According to PBEsol, NaLiTe (P4/nmm) has a static k value of 11.
At the r²SCAN level, trigonal Ba1 O6 Pt1 Se1 (P312) (at the lattice parameters of BaPtTeO6) shows a static k value of 12.
According to r²SCAN, orthorhombic O2 Sr1 (Immm) has a static k value of 9.
According to r²SCAN, cubic Al1 H6 K2 Li1 (Fm-3m) has a static k value of 9.
At the r²SCAN level, orthorhombic La1 Nb1 O4 (Cmc21) shows a static k value of 190. Measurements on La1 Nb1 O4 (C2/c) find a static permittivity of 19.3 (microwave dielectric ceramic).
At the PBEsol level, NaInO2 (P63/mmc) (on the lattice of NaYO2) shows a static k value of 16.
At the PBEsol level, cubic Cd1 H6 Ir1 Li1 (F-43m) shows a static k value of 20.
At the PBEsol level, tetragonal Cd1 Mg1 Se4 Zn2 (P-42m) (remark: doubtful) shows a static k value of 10.
According to PBEsol, monoclinic Ge1 O4 Si1 (C2/c) has a static k value of 7.
According to PBEsol, rhombohedral Al3 In2 N7 Sc2 (R3m) has a static k value of 34.
At the r²SCAN level, tetragonal Ba2 Be1 N2 (I4/mmm) (remark: doubtful) shows a static k value of 35.
At the r²SCAN level, monoclinic Na2 O3 Sn1 (C2/c) shows a static k value of 6.
According to r2SCAN+D3(BJ)-ATM, tetragonal Fr1 Nb1 Se4 Tl2 (I-42m) has a static k value of 14.
At the r2SCAN+D3(BJ)-ATM level, ilmenite-type LiNbO3 (+1% (0001) biaxial strain) shows a static k value of 22. Experimentally, unstrained LiNbO3 (R3c) has a static permittivity of 28 (single crystal, along polar axis).
At the r²SCAN level, Mg2CdS2Se (Cmc21) shows a static k value of 7.
According to r²SCAN, trigonal Ge1 O6 S1 Sr1 (P312) has a static k value of 10.